formula; case; theory; film n at 355 nm; 355 nm k value of the film
orthorhombic SrTcO₃; gap: HSE06, wavelength: 355, period: 100, width: 30, height: 150; r²SCAN with the gap of HSE06, with independent particles; 3.42; 1.74